| crystal | space group | functional | remark | energy of mixing from VSn and TaSn in the P6/mmm structure [meV/atom] |
|---|---|---|---|---|
| Sn6 Ta1 V5 | Immm, #71 | GAM | doubtful: it includes the strain energy of another functional's geometry | 15.88 |